Simulation summary

[RPA@r2SCAN] VCr4Mo2 in C2/m (remark: doubtful: it includes the strain energy of another functional's geometry): enthalpy of mixing ΔH_mix from the R-3m end members VMo6 and VCr6 = 36.31 meV/atom